Simulation summary

rev-vdW-DF2 run on O diffusion in bulk Mo (remark: the same calculation in r2SCAN missed its lab check; the path in the bulk is nearly flat, and its top is unsure) finished: Q (formation + migration) = 0.07 eV
PBEsol ΔSCF on r2SCAN+rVV10 geometries run on α-cristobalite SiO2(101) with 4.9 single silanols per nm², Zr atom (in C9H17N2O3Zr; bonded to 2 N and 3 C, and to O of the surface) of the adsorbed product of the step O-Zr(C5H5)(NMe2)2* + O3 → O-Zr(NMe2)2(C5H5O3)* (earlier: ZrCp(NMe2)3 binds at O-H and loses NMe2 as HNMe2), coverage 0.61 per nm² (remark: its lab check passed, but had no case like this; its calibration, in a metal, may not carry over; the product may have lower forms; less sure for a transition metal in a compound) finished: Zr 3d5/2 core-level binding energy (CLBE, from the surface's pre-adsorption vacuum level, aligned to one measured peak) = 185.85 eV
r2SCAN+rVV10 on rescaled r2SCAN geometries run on OsAl (#221), helium interstitial, under 1 bar of He, if no compound forms (remark: not checked against measurements) finished: common logarithm of the equilibrium He-to-host atom ratio in solid solution at 100 °C = -74.1, common logarithm of the equilibrium He-to-host atom ratio in solid solution at 400 °C = -43.7, common logarithm of the equilibrium He-to-host atom ratio in solid solution at 800 °C = -29.7
DFT-r2SCAN run on added sulfur atom in amorphous TiSi, in one cell, at the most stable site, with nearby atoms Ti 2.39, Ti 2.41, Ti 2.45, Ti 2.46, Ti 2.46, Ti 2.48 Å away (remark: a most stable site has a host atom moved to another place, and a lower one may have been missed; a learned potential made the glass) finished: sulfur vibrational wavenumber in the fixed host (lowest of three modes) = 270 cm⁻¹, ν_2 of S (fixed host, ν_1 ≤ ν_2 ≤ ν_3) = 312 cm⁻¹, ν_max of the three S modes (host fixed) = 333 cm⁻¹
RPBE at r2SCAN's lattice run on HfO2 (Pca21), Mg on Hf's site next to Si on Hf's site, charge -2, C1 symmetry (remark: the structure may be metastable in r2SCAN) finished: average Si–O bond length over 2 bonds to the defect Si = 1.692 Å
LC-ωPBE-D3(BJ)/SMD//B3LYP-D4 run on the aqueous cleavage of the In-O bond of In(OH)2(H2O)-OGa(OH)2(H2O) (a cluster model of an oxide of In, Ga, Zn or Sn, such as IGZO or ITO) by H2O2 (keeping its O-O bond), 3 further explicit waters, etchant at 1 mol/L, a path on which the metal first binds the new group (remark: this method missed its lab check; includes the metal's uptake of water; the metal may hold too few waters; forms with a further bridge, which can be much lower, were left out) finished: reactant-complex free energy at 25 °C, referenced to the free reactants = -40.5 kJ/mol, TS3 free energy vs. free reactants (In-O bond rupture, 25 °C) = 3.6 kJ/mol
r2SCAN with HSE06 band edges run on WO3 (P21/c), As on O's site, on the 4e site with 2 W neighbours at a mean 1.91 Å, in the growth that favours it most, with chemical potentials relative to the elements of 0 eV for As and -2.3 eV for O (remark: not checked against measurements) finished: formation energy in the +6 charge state with the Fermi level at the valence band maximum = -12.27 eV
DFT-r2SCAN run on underdense amorphous InGaZnO4 of density 5.24 g/cm³, O atom (bonded to 1 In, 1 Ga and 1 Zn; 3.42 Å from the defect) at an O vacancy with one H 2.6 Å away (charge -1; as H on metal; the missing O was bonded to 2 In and 2 Zn; the metals nearest to the vacant site are In at 1.6 Å, In at 2.0 Å, Zn at 2.2 Å, Zn at 2.3 Å and Ga at 3.4 Å) (remark: such values missed their lab check; a learned potential made the glass; metals trap two of the electrons, and in HSE06 such forms are almost never as stable as charge +1) finished: ¹⁷O quadrupole coupling constant (C_Q) = -3.53 MHz, asymmetry parameter η of the electric field gradient tensor = 0.79
PBEsol at r2SCAN's lattice run on wurtzite GaN (P63mc), Sc on Ga's site next to interstitial N, charge +2, Cs symmetry, local vibrational mode: the 3rd highest of 3, in a phonon gap (remark: its lab check passed, but had no case like this) finished: mode frequency (harmonic) = 387 cm⁻¹
optB86b-vdW on r2SCAN geometries run on IrO2 (#136), silicon-for-iridium substitution (remark: not checked against measurements) finished: solution energy of Si relative to bulk Si and bulk Ir = -4.57 eV
harmonic transition-state theory on RPBE//rev-vdW-DF2 run on the reaction CH2C(CH2)NC* → CH2CCH2* + CN* on Ni-terminated δ-Ni2Si(100) (axes b < a < c) precovered with 7.6 Si per nm², 1.05 nm² cell (remark: the barrier may be too high, as the path starts above the reactants' lowest state) finished: log10 of the forward rate coefficient in s⁻¹ at 200 °C = 0.8, log10 of the forward rate coefficient in s⁻¹ at 300 °C = 3.1, log10 of the forward rate coefficient in s⁻¹ at 400 °C = 4.7, log10 of the backward rate constant in site⁻¹ s⁻¹ at 300 °C and unit coverages = 4.0
DD-r2SCAN run on cubic GaAs, defect pair of a copper-for-gallium substitution and a nitrogen-for-arsenic substitution, in its lowest form at each charge (remark: the spin is unsure) finished: relaxation volume of the defect with charge 0 = -33.4 Å³, formation energy sensitivity to equibiaxial tensile strain in the (001) plane for the defect with charge 0, ∂E_form/∂ε = 179 meV/%, lowest slope of formation energy vs. tensile strain among defect orientations, uniaxial stress along [110], charge 0 = 58 meV/%, highest slope of formation energy vs. tensile strain among defect orientations, uniaxial stress along [110], charge 0 = 118 meV/%